Within r²SCAN, V substituting for Zr at the cation-centred (111) coherent twin boundary in cubic ZrN [Fm-3m] is found to have a magnetic moment of V at the site nearest the fault plane of 1.36 μB and a local magnetic moment on V in the bulk-like region away from the fault of 2.01 μB.